With r2SCAN+rVV10, we obtain for the band of the bend of OH bonded to Hf (the higher in wavenumber of 2 such; one mode per cell) at the reacting site before the step O-HfCl(OH)2* + H2O → O-Hf(OH)3* + HCl (earlier: HfCl4 binds at O-H and loses Cl as HCl, then H2O replaces the grafted group's Cl with OH, releasing HCl (twice)) on α-cristobalite SiO2(101) with 4.9 single silanols per nm² (1.6 nm² cell) (remark: not checked against measurements; less sure, as it couples to atoms that were held) an absolute IR intensity A per cell (E-field perpendicular to the surface) of 4.7 km/mol.